Compound; Case; Theory; Remark; Largest displacement of O from its ideal site [Å]
TiO2 (anatase, 16 f.u.) with Ti partially replaced by 1 Sc and 1 Sb; configuration: lowest-energy found, stress: none, space group: Pm; r2SCAN+rVV10; not checked against measurements; 0.13